DFT results

## HfRhGe (Pnma)
r²SCAN results
bulk modulus: 188 GPa

## Pd(NO3)2 (P2_1/c)
r2SCAN+rVV10 results
bulk modulus: 33 GPa

## Sc2V3O8 (C2/m)
r²SCAN results
bulk modulus: 145 GPa

## ordered Ta1.5Nb0.5Se (P4mm)
r2SCAN+D4 results
bulk modulus: 78 GPa

## HgC4N2H14Br4 (P21/c)
r2SCAN+D4 results
bulk modulus: 18 GPa

## CdBeS2 (I-42d)
r²SCAN results
bulk modulus: 77 GPa

## Sr2CuO4 (I4/mmm)
r²SCAN results
bulk modulus: 121 GPa

## SnSO4 (P-1)
r2SCAN+rVV10 results
bulk modulus: 29 GPa

## Sr2BeO3 (C2/c)
r2SCAN+rVV10 results
bulk modulus: 90 GPa

## ZrRuSi (P-62m)
r²SCAN results
bulk modulus: 203 GPa

## CrVS3 (P21/m)
r²SCAN results
bulk modulus: 71 GPa

## Tb2NiSi (Amm2)
r²SCAN results
bulk modulus: 79 GPa

## Ti7MoCo16Ge8 (Fm-3m)
r²SCAN results
bulk modulus: 202 GPa

## SrCoAl4 (Pmma)
r²SCAN results
bulk modulus: 63 GPa

## Gd2CoAl4Ge2 (I4/mmm)
r²SCAN results
bulk modulus: 97 GPa

## ZrTi2O6 (P1)
r²SCAN results
bulk modulus: 176 GPa

## Ca3FeAlZr2SiO12 (I-42d)
r2SCAN+U results
bulk modulus: 133 GPa

## CuNb3O8 (P2_1/c)
GGA-PBEsol results
bulk modulus: 144 GPa

## UWO5 (P222_1)
r²SCAN results
bulk modulus: 143 GPa

## α-ZrSi (Pnma)
r²SCAN results
bulk modulus: 149 GPa

## Mn2Si (Pnma)
r²SCAN results
bulk modulus: 144 GPa

## half-Heusler YPdBi
r²SCAN results
bulk modulus: 87 GPa

## Ni3Fe2(SeO3)6·2H2O (P-1)
r2SCAN+U+rVV10 results
bulk modulus: 53 GPa

## V2Mn3Ga (Cmmm)
r²SCAN results
bulk modulus: 95 GPa